Ni (nickel) (Fm-3m), self-supporting film (orientation (111), thickness 1.2 nm), 6 atomic layers by RPBE on rescaled PBEsol geometries => N(E<sub>F</sub>) 1.77 states/(eV atom)